Compound	Symmetry	Method	Remark	Formation energy [eV per atom]	expt.
CdI2-type VCl2	P-3m1	BLYP	it relaxed far from the starting structure	-1.3	formation enthalpy = -452 kJ/mol, or -1.56 eV/atom (298 K)
tetragonal KBH4	-	LAK	-	-0.5	KBH4 (Fm-3m): formation enthalpy = -54.7 kcal/mol, or -0.3953 eV/atom (298 K, solution calorimetry)
fluorite-type LaH2	-	vdW-DF3-opt2	-	-0.7	formation enthalpy = -49.6 kcal/mol (dissociation pressure)
AgTaO3	R3c	rev-vdW-DF2	-	-2.1	-